First-principles data

second transition state in the aqueous cleavage of the Ge-O bond of Ge(OH)3-OSiH3 (a cluster model of SiGe's oxide) by water, 4 further explicit waters, in pure water, associative path; at this point: 2 H transfers / ωB97M-V/SMD//B3LYP-D4 / Wiberg bond order between the central Ge and the leaving O 0.55 / intrinsic atomic orbital partial charge on the central germanium atom 1.72 e / intrinsic atomic orbital (IAO) charge of the departing oxygen -0.99 e
amorphous indium zinc oxide with an atomic In:Zn ratio of 1:2, Zn atom (bonded to 4 O; 2.55 Å from the defect) at interstitial H (charge -1; as a hydroxyl; nearest metals Zn at 2.3 Å, In at 2.4 Å, Zn at 2.5 Å, Zn at 2.6 Å and In at 3.1 Å) / r2SCAN (remark: not checked against measurements; a learned potential made the glass; it may ionize in a larger cell; metals trap two of the electrons, and in HSE06 such forms are almost never as stable as charge +1; includes a lasting rearrangement of the glass; without the cell's charged background, about 0.2 eV higher per unit of positive charge; with the core hole its sign may differ) / initial-state Zn 1s core-level shift (CLS) from the mean Zn binding energy in the defect-free film -0.04 eV / initial-state contribution to the Zn 1s binding energy shift, referenced to the same atom with no defect present 0.19 eV
polar orthorhombic Hf0.5Zr0.5O2 (space group Pca2_1) with 3.12% of the cations replaced by Sc and 1.56% of the anions replaced by H, σ = 0, Zr16Hf15ScO63H SQS (one configuration), homogeneous P reversal through Pbcm, O anions traversing the metal planes / PBEsol (remark: the same calculation in r2SCAN+rVV10 missed its lab check; real films switch at far lower fields) / forward intrinsic coercive field (maximum-slope estimate from the switching path) 15.6 MV/cm / ideal coercive field from the steepest point of the switching energy profile, backward 15.6 MV/cm
PdSi (palladium silicide) (space group Pnma), MnP-type phase, lattice parameters b < a < c, shear deformation in the (010)[100] system with relaxation of the other stresses / r2SCAN / τ_true at shear strain γ = 1.4% 1.14 GPa / τ_true at shear strain γ = 3.5% 2.81 GPa / τ_true at shear strain γ = 7% 5.31 GPa / τ_true at shear strain γ = 10.5% 7.25 GPa / τ_true at shear strain γ = 14% 8.47 GPa / τ_true at shear strain γ = 17.5% 8.95 GPa